We ran PBEsol at r2SCAN's lattice on Ga on Al's site next to N on O's site in α-Al2O3 (R-3c) (charge +4, C1 symmetry) and found that its interatomic distance d_N–O from the defect N, averaged over 2 adjacent O atoms is 1.382 Å.